When GeNiSi (Pnma) is calculated with r²SCAN, the density of states within about 0.4 eV of the Fermi level is 0.298 states/eV per atom.
When V3SnO8 (P2) is calculated with MGGAC, the density of states within about 0.4 eV of the Fermi level is 0.171 states/eV per atom, the spin polarisation near the Fermi level is 99.98 % and the largest spin moment on one atom is 1.137 μB.
When NbPdSi (Pnma) is calculated with mBEEF, the density of states within about 0.4 eV of the Fermi level is 0.533 states/eV per atom.
When the V-Au compound VAu₂ (Cmcm) (-1.5% uniaxial deformation along [100]) is calculated with BEEF-vdW, the density of states within about 0.4 eV of the Fermi level is 0.872 states/eV per atom and the largest spin moment on one atom is 1.945 μB.
We ran r²SCAN on the Mg-Mn-Co-Pt compound MgMnCoPt (P4₂/mmc) and found that its density of states within about 0.4 eV of the Fermi level is 0.616 states/eV per atom, its spin polarisation near the Fermi level is -41.25 % and its largest spin moment on one atom is 3.822 μB.
We ran HSE06 on the Ti-Fe-Co-In compound Ti₈FeCo₃In₄ (P1) and found that its density of states within about 0.4 eV of the Fermi level is 0.461 states/eV per atom.
When the Zr-Co-Zn-Hg compound Zr₃Co₃Zn₂Hg (Amm2) (under biaxial strain of -3% in the (001) plane) is calculated with HSE06, the density of states within about 0.4 eV of the Fermi level is 0.380 states/eV per atom, the spin polarisation near the Fermi level is 9.57 % and the largest spin moment on one atom is 1.766 μB.
When Pt₄Se₈Te₂V (P3m1) is calculated with optPBE-vdW, the density of states within about 0.4 eV of the Fermi level is 0.383 states/eV per atom, the spin polarisation near the Fermi level is 39.00 % and the largest spin moment on one atom is 1.530 μB.
We ran PBEsol on the W-Mo compound W₅Mo₇ (P2/m) (under biaxial strain of +2% in the (001) plane) and found that its density of states within about 0.4 eV of the Fermi level is 0.566 states/eV per atom, its energy relative to the unstrained cell is 17.99 meV/atom and its mean in-plane stress, positive in tension is 9.553 GPa.
When C₂Nb₂SiTa₂ (R3m) (ordered, space group R3m, 29% unlike pairs) is calculated with PBEsol, the density of states within about 0.4 eV of the Fermi level is 0.598 states/eV per atom and the energy relative to the R3m order with 43% unlike pairs is -6.650 meV/atom.
When Mn₂₃C₆ (manganese carbide) (Fm3̄m) (P = 1.5 GPa) is calculated with BEEF-vdW (remark: doubtful), the density of states within about 0.4 eV of the Fermi level is 1.036 states/eV per atom.
When VWIr10 (Imm2) is calculated with optB88-vdW, the density of states within about 0.4 eV of the Fermi level is 0.857 states/eV per atom.
When Al₃Ga₄NSb₆ (R3m) is calculated with EV93, the density of states within about 0.4 eV of the Fermi level is 0.086 states/eV per atom.
When the Rh-Pd-Cu compound Rh₆PdCu (C2/m) (under biaxial strain of -0.75% in the (001) plane) is calculated with HSE06, the density of states within about 0.4 eV of the Fermi level is 0.865 states/eV per atom.
We ran LDA+SOC on Fe2Ni9As (P4/mmm) (at 5 GPa) and found that its density of states within about 0.4 eV of the Fermi level is 0.989 states/eV per atom, its largest spin moment on one atom is 2.723 μB and its largest orbital moment on one atom, in size is 0.056 μB.
We ran PBEsol on the Mg-Ru-Pt-In compound MgRuPtIn (P4/mmm) and found that its density of states within about 0.4 eV of the Fermi level is 0.729 states/eV per atom.